compound  symmetry  method  result
KFeAs2O7  P-1  r2SCAN+U  elastic modulus c$_{24}$ -0.9 GPa; elastic modulus c$_{25}$ 0.6 GPa; elastic modulus c$_{26}$ -2.7 GPa; elastic modulus c$_{34}$ 3.5 GPa; elastic modulus c$_{35}$ 7.8 GPa; elastic modulus c$_{36}$ -9.2 GPa
NaAgPbBr$_{4}$ (sodium silver lead bromide)  No. 74  r2SCAN+rVV10  electron m* (∥ b) 0.41 m_0; electron effective mass along the a axis 0.49 m_0; electron effective mass along [001] 0.70 m_0
Cu(NH3)2Cl2  Cmcm  r2SCAN+U+rVV10  number of electrons in occupied 3d states per Cu atom 9.3; band center ε_3d − E$_{VBM}$ of occupied Cu states -3.23 eV; number of electrons in occupied 2p states per N atom 4.3; band center ε_2p − E$_{VBM}$ of occupied N states -5.65 eV; number of electrons in occupied 1s states per H atom 0.4; band center ε_1s − E$_{VBM}$ of occupied H states -6.75 eV
C$_{18}$H$_{20}$N$_{2}$NiO$_{4}$  No. 2  r2SCAN+rVV10  number of electrons in occupied 2p states per N atom 3.2; band center ε_2p − E$_{VBM}$ of occupied N states -6.60 eV; number of electrons in occupied 1s states per H atom 0.6; band center ε_1s − E$_{VBM}$ of occupied H states -6.10 eV; number of electrons in occupied 3d states per Ni atom 8.5; band center ε_3d − E$_{VBM}$ of occupied Ni states -1.56 eV
ZrTi$_{3}$Ni$_{12}$ intermetallic  No. 123  r2SCAN  free-carrier plasma frequency 2.29 eV; v$_{F}$,rms 3.57 ×10⁵ m/s; electrical resistivity times electron MFP 45.3 ×10⁻¹⁶ Ω m²; ω$_{p}$,min 1.81 eV; ω$_{p}$,max 2.50 eV; ρλ along the most favorable axis 38.1 ×10⁻¹⁶ Ω m²
EuMgCdAs$_{2}$ (europium magnesium cadmium arsenide)  No. 156  r2SCAN  mean atoms-in-molecules (AIM) basin volume for Eu 21.1 Å³; mean atoms-in-molecules (AIM) basin volume for Mg 7.0 Å³; mean atoms-in-molecules (AIM) basin volume for Cd 22.5 Å³; mean atoms-in-molecules (AIM) basin volume for As 36.2 Å³
YIr$_{3}$Al$_{2}$ intermetallic  No. 191  r2SCAN  unscreened Drude plasma energy 4.80 eV; minimum unscreened plasma energy over polarizations 2.69 eV; lowest plasmon energy ħω_pl 10.48 eV; negative of the ratio of the real to the imaginary part of the permittivity at 633 nm 0.29; absorptance averaged over the solar spectrum in the opaque limit 36 %; visible transmittance T$_{vis}$ at a film thickness of 10 nm 25 %
Ra$_{2}$YO$_{3}$Cl  No. 129  r2SCAN  calculated smallest valence-to-conduction band separation at the same k-point 4.05 eV; bandgap calculated with spin–orbit coupling (SOC) 4.02 eV
HfNi$_{5}$B$_{2}$ (hafnium nickel boride)  No. 71  r2SCAN  400–700 nm absorption cross section per volume of a sphere in water in the small-particle limit 15 μm²/μm³; 700–1350 nm absorption cross section per volume of a sphere in water in the small-particle limit 3.7 μm²/μm³
Na$_{2}$CeSnCl$_{8}$ (sodium cerium tin chloride)  No. 10  r2SCAN+rVV10  partial DOS of Ce 5d states at E$_{F}$ per eV and Ce atom 0.087; partial DOS of Ce 4f states at E$_{F}$ per eV and Ce atom 4.72; partial DOS of Sn 5s states at E$_{F}$ per eV and Sn atom 0.93; partial DOS of Sn 5p states at E$_{F}$ per eV and Sn atom 0.004; partial DOS of Cl 3p states at E$_{F}$ per eV and Cl atom 0.16
Ag$_{3}$HBr$_{4}$  No. 4  r2SCAN with spin–orbit coupling  valence-band spin splitting Δ$_{v}$ 0.00 meV; linear-in-k valence-band spin-splitting parameter 0.07 eV Å; conduction-band spin splitting 0.00 meV; conduction-band spin-splitting constant α 0.08 eV Å
La8SnAs5  I-4  r2SCAN+rVV10  heat of formation -1.44 eV per atom